Calculated properties

compound & system & functional & remark & result \\
\hline
loss of one H atom from adsorbed CH3N(C)CH2CH2N(CH2)CH3 to the Al/Co-terminated CoAl(110) surface, leaving CH3N(C)CH2CH2N(CH)CH3* and H* & - & r²SCAN+rVV10//rev-vdW-DF2 & the same calculation in rev-vdW-DF2 missed its lab check; the slab's lower magnetic state isn't used & activation barrier from the adsorbed reactant 0.24 eV \\
*CH3CH(CH3)CH3 → *CH3C(CH3)CH3 + *H over Ru(0001) & - & optB88-vdW//rev-vdW-DF2 & the same calculation in rev-vdW-DF2 missed its lab check & activation barrier from the adsorbed reactant 0.91 eV; energy of the transition state relative to the gas-phase reactant 0.29 eV \\
the reaction N2* → 2 N* on Si-terminated C54-TiSi2(111) & - & rev-vdW-DF2 & this method missed its lab check & activation barrier from the adsorbed reactant 0.77 eV; energy of the transition state relative to the gas-phase reactant 0.42 eV \\
the reaction SiClN(CH3)2* → N(CH3)2* + SiCl* on Ni/Si-terminated NiSi(111) & - & RPBE//rev-vdW-DF2 & the surface itself rearranges; the saddle has no imaginary mode on a rigid slab; the barrier may be too low, as DFT didn't follow the whole path & activation barrier from the adsorbed reactant 0.28 eV \\
BO_ads → B_ads + O_ads on θ-CuAl2(001), Al-terminated & - & optB88-vdW//rev-vdW-DF2 & the same calculation in rev-vdW-DF2 missed its lab check & activation barrier from the adsorbed reactant 0.77 eV \\
surface reaction CHCHCH_ads → C2H2_ads + CH_ads over Cu(111) & - & r²SCAN+rVV10//rev-vdW-DF2 & the same calculation in rev-vdW-DF2 missed its lab check & activation barrier from the adsorbed reactant 1.67 eV \\
the reaction SiH2I* → SiH2* + I* on Mo(321) & - & r²SCAN+rVV10//rev-vdW-DF2 & the same calculation in rev-vdW-DF2 missed its lab check; the saddle is mainly another motion than the bond's breaking & activation barrier from the adsorbed reactant 0.17 eV \\
SiBrI2(ads) → SiBrI(ads) + I(ads) on hexagonal MoSi2(10-11) (Si termination) & - & RPBE//rev-vdW-DF2 & the surface itself rearranges & activation barrier from the adsorbed reactant 0.08 eV \\
the reaction SiH2Cl* → SiH2* + Cl* on Si-terminated TiSi(210) (axes b < c < a) & - & r²SCAN+rVV10//rev-vdW-DF2 & the same calculation in rev-vdW-DF2 missed its lab check & activation barrier from the adsorbed reactant 0.08 eV \\
CHCHCHCHCH(a) → CHCHCHCH(a) + CH(a), TiN(100), N/Ti termination & - & optB88-vdW//rev-vdW-DF2 & the same calculation in rev-vdW-DF2 missed its lab check & activation barrier from the adsorbed reactant 1.56 eV \\
the reaction HI* → H* + I* on Ni-terminated δ-Ni2Si(100) (axes b < a < c) & - & rev-vdW-DF2 & this method missed its lab check; the saddle is mainly another motion than the bond's breaking & activation barrier from the adsorbed reactant 0.04 eV; energy of the transition state relative to the gas-phase reactant -0.73 eV \\
decomposition of surface-bound Ni(CH2CHCH) to Ni* and CH2CHCH* on Si-terminated NiSi2 (111) & - & r²SCAN+rVV10//rev-vdW-DF2 & the same calculation in rev-vdW-DF2 missed its lab check; the saddle is mainly another motion than the bond's breaking & activation barrier from the adsorbed reactant 0.73 eV \\
reaction Al(C2H5)* → Al* + C2H5* on Al-terminated Al3Ta(110) & - & r²SCAN+rVV10//rev-vdW-DF2 & the same calculation in rev-vdW-DF2 missed its lab check & activation barrier from the adsorbed reactant 0.60 eV \\
C2H6(ads) → 2 CH3(ads) on Al3Ti(110) with Al termination & - & optB88-vdW//rev-vdW-DF2 & the same calculation in rev-vdW-DF2 missed its lab check & activation barrier from the adsorbed reactant 2.67 eV; energy of the transition state relative to the gas-phase reactant 2.42 eV \\
cyclo[C(CHCH3)CHCHCHCH]* → cyclo[C(CHCH2)CHCHCHCH]* + H* on Al/Ir-terminated IrAl(110) & - & r²SCAN+rVV10//rev-vdW-DF2 & the same calculation in rev-vdW-DF2 missed its lab check & activation barrier from the adsorbed reactant 0.47 eV; energy of the transition state relative to the gas-phase reactant -2.34 eV \\
*CF4 → *CF3 + *F over Rh(211) & - & rev-vdW-DF2 & this method missed its lab check & activation barrier from the adsorbed reactant 1.57 eV; energy of the transition state relative to the gas-phase reactant 1.40 eV \\
MoNBr3* decomposition to MoNBr2* + Br* over Mo/N-terminated β-Mo2N(001) & - & optB88-vdW//rev-vdW-DF2 & the same calculation in rev-vdW-DF2 missed its lab check; the barrier may be far too high, as the path may not begin at the reactant's lowest pose & activation barrier from the adsorbed reactant 0.31 eV \\
*BHOH → *BOH + *H over W(110) & - & rev-vdW-DF2 & this method missed its lab check & activation barrier from the adsorbed reactant 0.17 eV \\
reaction iPr-amd* → CH3CH(CH3)NC(CH3)NC(CH3)CH3* + H* on Al/Ni-terminated NiAl(110) & iPr-amd: N,N'-diisopropylacetamidinate & optB88-vdW//rev-vdW-DF2 & the same calculation in rev-vdW-DF2 missed its lab check & activation barrier from the adsorbed reactant 1.33 eV \\
*CH3N(CH2)CH3 → *CH3N(CH2)CH2 + *H over Pt(111) & - & rev-vdW-DF2 & this method missed its lab check & activation barrier from the adsorbed reactant 0.69 eV \\
the reaction HCO* → CO* + H* on Si-terminated NbSi2(10-12) & - & r²SCAN+rVV10//rev-vdW-DF2 & the same calculation in rev-vdW-DF2 missed its lab check; the surface itself rearranges & activation barrier from the adsorbed reactant 1.22 eV \\
elementary step Al(N(CH3)2)(CH3)2* ⟶ Al(CH3)2* + N(CH3)2* on Al/Sc-terminated Al3Sc(111) & - & r²SCAN+rVV10//rev-vdW-DF2 & the same calculation in rev-vdW-DF2 missed its lab check & activation barrier from the adsorbed reactant 0.63 eV; energy of the transition state relative to the gas-phase reactant -1.14 eV \\
reaction HBr* → Br* + H* on Si-terminated ZrSi2(021) (axes c < a < b) & - & r²SCAN+rVV10//rev-vdW-DF2 & the same calculation in rev-vdW-DF2 missed its lab check; the saddle is mainly another motion than the bond's breaking & activation barrier from the adsorbed reactant 0.11 eV; energy of the transition state relative to the gas-phase reactant -0.21 eV \\
reaction Ir(EtCp)(cod)* → Ir(cyclo[CCH2CH2CHCHCH2CH2CH])(EtCp)* + H* on Ir(111) precovered with 1.2 (EtCp) per nm² & 1.61 nm² cell, cod: 1,5-cyclooctadiene & r²SCAN+rVV10//rev-vdW-DF2 & the same calculation in rev-vdW-DF2 missed its lab check on clean surfaces' barriers & activation barrier from the adsorbed reactant 0.62 eV \\
reaction Ti(CH3CH(CH2)CH3)Cl3* → Ti(CH3C(CH2)CH3)Cl3* + H* on Al-terminated γ-TiAl(110) & - & rev-vdW-DF2 & this method missed its lab check; further bonds break past the saddle & activation barrier from the adsorbed reactant 0.72 eV \\
splitting of chemisorbed OSiO into adsorbed SiO and an oxygen adatom on Si-terminated Mo3Si(110) & - & rev-vdW-DF2 & this method missed its lab check & activation barrier from the adsorbed reactant 0.95 eV \\